DFT results

r2SCAN+D4 run on PI3Cl6 (space group P1) finished: crystal density = 2.98 g/cm^3, ΔE vs. competing phases = 44 meV per atom